a-InGaZnO$_{4}$ obtained at a quenching rate of 270 K ps⁻¹, O atom (bonded to 3 Ga; 2.77 Å from the defect) at an O vacancy (charge +2; the missing O was bonded to 1 In and 2 Ga; nearest metals Ga at 2.1 Å, In at 2.2 Å, Ga at 2.4 Å, Zn at 3.0 Å and Ga at 3.0 Å); DFT-r2SCAN (remark: not checked against measurements; a learned potential made the glass; includes a lasting rearrangement of the glass; without the cell's charged background, about 0.2 eV higher per unit of positive charge; with the core hole its sign may differ); ΔE$_{B}$(O 1s, initial state) with respect to the pristine-film O average: 0.48 eV; initial-state chemical shift of the O 1s XPS binding energy from the same atom's defect-free value: 0.14 eV